DFT results

Compound	Symmetry	System	Method	Remark	Result
monoclinic HfO2(010) between TiN(001) electrodes with 7.5 more O per nm²	-	added F atom (bonded to 3 Ti at 2.04 to 2.47 Å and 1 Hf at 2.69 Å; 0.6 Å outside the electrode's outer plane) at interstitial F (0.6 Å outside the electrode's outer plane) in a stack	DFT-r2SCAN	one small model of the interface; includes a wider rearrangement of the stack; atoms move off their sites	net atomic charge of F from Bader analysis of the ground state -0.80 e
hydroxylated anatase TiO2(001), with 4.7 terminal OH per nm²	-	F atom (bonded to Xe; accepting an H bond from O) of intact adsorbed XeF2, coverage 0.78 per nm²	r2SCAN on r2SCAN+rVV10 geometries	the real surface's full reconstruction is left out; at best metastable, as a reacted form is lower	Bader atomic charge q(F) in the electronic ground state -0.60 e
clean (001) face of TiSi2 in the C54 structure	-	F atom (bonded to Ti of the surface; one of 3 alike) of reacted SF4 (split into S (on Si and Ti), 3 × F (on Ti) and F (on Si and Ti)), surface coverage 0.64 nm⁻²	r2SCAN on r2SCAN+rVV10 geometries	the thin slab distorts; the surface is metastable, as it has a lower form; other products may be lower	Bader atomic charge q(F) in the electronic ground state -0.67 e; QTAIM charge of F in the presence of the core hole, including the hole's charge 0.00 e; Bader electron gain ΔN of the adsorbate in response to core ionization (overestimates the transferred charge) 0.37
F-covered AlN(0001) (3 F per 4 topmost Al)	-	surface F atom (bonded to 2 Al; 0.5 Å below the adsorbate-free surface's top heavy atom) beside reacted CF2 (split into C (on Al and N) and 2 × F (on Al)), surface coverage 1.00 nm⁻²	r2SCAN on r2SCAN+rVV10 geometries	the slab has an unscreened polarization field; other products may be lower	Bader atomic charge q(F) in the electronic ground state -0.89 e; QTAIM charge of F in the presence of the core hole, including the hole's charge -0.07 e
monoclinic hafnium oxide	-	Zr-on-Hf substitution adjacent to F in an interstitial position, charge -1, atom: F with 2 Hf at 2.15 to 2.29 Å, 6 O at 2.26 to 2.58 Å and 1 Zr at 2.43 Å, part of the defect	DFT-r2SCAN	-	ground-state q_Bader(F) -0.80 e
beta-Ga2O3 (010) (clean surface)	-	F atom (in F3Si; bonded to Si; one of 2 alike) of reacted SiF4 (split into F3Si (on Ga and O) and F (on Ga)), surface coverage 0.73 nm⁻²	r2SCAN on r2SCAN+rVV10 geometries	the surface is metastable, as it has a lower form; other products may be lower	Bader atomic charge q(F) in the electronic ground state -0.82 e; QTAIM charge of F in the presence of the core hole, including the hole's charge 0.01 e; Bader electron gain ΔN of the adsorbate in response to core ionization (overestimates the transferred charge) 0.15; range (max − min) of F 1s shifts over like atoms in the initial-state approximation 0.07 eV
amorphous InGaZnO4 with 6.9 OH groups/nm²	-	F atom (in a molecule with no bond to the surface; bonded to Xe; accepting an H bond from O; one of 2 alike) of intact adsorbed XeF2, surface coverage 0.86 nm⁻²	r2SCAN on r2SCAN+rVV10 geometries	one small patch, and a learned potential made the glass; the surface is metastable, as it has a lower form; at best metastable, as a reacted form is lower; less sure, as electrons probably drifted into a level that the hole pulls down; a charge-transfer final state, so the main line may lie higher	QTAIM charge of F in the presence of the core hole, including the hole's charge 0.01 e; Bader electron gain ΔN of the adsorbate in response to core ionization (overestimates the transferred charge) 0.48
bare w-ZnO(10-10)	-	F atom (in ClF2; bonded to Cl, and to Zn of the surface) of reacted ClF3 (split into ClF2 (on O and Zn) and F (on Zn)), surface coverage 0.75 nm⁻²	r2SCAN on r2SCAN+rVV10 geometries	other products may be lower	Bader atomic charge q(F) in the electronic ground state -0.60 e
Ir(111), with a quarter layer of O in fcc hollows (2×2)	-	F atom (bonded to S; F-S 1.57 Å; one of 2 alike) of intact adsorbed SF4, coverage 0.98 per nm²	r2SCAN on r2SCAN+rVV10 geometries	at best metastable, as a reacted form is lower	Bader atomic charge q(F) in the electronic ground state -0.65 e; QTAIM charge of F in the presence of the core hole, including the hole's charge 0.01 e; Bader electron gain ΔN of the adsorbate in response to core ionization (overestimates the transferred charge) 0.69; range (max − min) of F 1s shifts over like atoms in the initial-state approximation 0.11 eV
Si(100)-(2×1), with one NH2 and one H on each dimer, and every NH2 on the same side of the row	-	F atom (in C4F6; bonded to C; one of 6 alike) of reacted hexafluorobutadiene (turned into C4H4F6N2 (with H4N2 from the slab, on Si)), coverage 0.85 per nm²	r2SCAN on r2SCAN+rVV10 geometries	other products may be lower	Bader atomic charge q(F) in the electronic ground state -0.66 e; QTAIM charge of F in the presence of the core hole, including the hole's charge 0.05 e; Bader electron gain ΔN of the adsorbate in response to core ionization (overestimates the transferred charge) 0.40; range (max − min) of F 1s shifts over like atoms in the initial-state approximation 0.67 eV
amorphous layers of HfO2 and SiO2 between TiN(001) contacts with 1.7 × 10¹⁴ cm⁻² of additional oxygen	-	added F atom (bonded to 2 Hf at 2.04 to 2.23 Å and 1 Ti at 2.25 Å; 2.1 Å into the amorphous HfO2 from the electrode's outer plane) at F on O's site (2.1 Å into the amorphous HfO2 from the electrode's outer plane) in a stack	DFT-r2SCAN	one small model of the interface; the stack has a lower, rebuilt form	net atomic charge of F from Bader analysis of the ground state -0.81 e; electron gain on the core-hole atom in bands within about 1 eV of the Fermi level 0.00
bare (-111) surface of monoclinic ZrO2	-	F atom (bonded to Zr of the surface) of reacted SiMe3F (split into C3H9Si (on O) and F (on Zr)), surface coverage 0.75 nm⁻²	r2SCAN on r2SCAN+rVV10 geometries	other products may be lower	Bader atomic charge q(F) in the electronic ground state -0.78 e; QTAIM charge of F in the presence of the core hole, including the hole's charge -0.03 e; Bader electron gain ΔN of the adsorbate in response to core ionization (overestimates the transferred charge) 0.21
ordered Hf0.5Zr0.5O2	Pc	F-on-O substitution adjacent to a La-on-Hf substitution, polar orthorhombic phase, Hf and Zr in alternate (001) planes, charge 0, on the O site with 2 Hf at 2.04 to 2.13 Å and 1 Zr at 2.17 Å, atom: F with 1 Hf at 2.10 Å, 1 Zr at 2.26 Å, 1 La at 2.44 Å and 3 O at 2.57 to 2.71 Å, part of the defect	DFT-r2SCAN	-	ground-state q_Bader(F) -0.80 e
adsorbate-free Cu (111) facet	-	F atom (bonded to Nb; F-Nb 1.84 Å) of intact adsorbed NbF5, surface coverage 1.14 nm⁻²	r2SCAN on r2SCAN+rVV10 geometries	-	Bader atomic charge q(F) in the electronic ground state -0.58 e
clean MgO(100)	-	F atom (bonded to 2 Mg of the surface) of reacted XeF2 (split into Xe (with no bond to the surface) and 2 × F (on Mg)), surface coverage 0.71 nm⁻²	r2SCAN on r2SCAN+rVV10 geometries	other products may be lower	Bader atomic charge q(F) in the electronic ground state -0.89 e; QTAIM charge of F in the presence of the core hole, including the hole's charge -0.03 e; Bader electron gain ΔN of the adsorbate in response to core ionization (overestimates the transferred charge) 0.13
La2O3(0001) (hexagonal phase, clean surface)	-	F atom (in F5Mo; bonded to Mo; one of 2 alike) of reacted MoF6 (split into F5MoO (with O from the slab, on La) and F (on La)), surface coverage 0.83 nm⁻²	r2SCAN on r2SCAN+rVV10 geometries	other products may be lower	Bader atomic charge q(F) in the electronic ground state -0.56 e
ZrSiO4	I41/amd	F on O's site next to a vacancy of O, charge -1, atom: F with 2 Zr at 2.09 to 2.28 Å, 1 O at 2.42 Å and 1 Si at 2.42 Å, part of the defect	DFT-r2SCAN	-	ground-state q_Bader(F) -0.79 e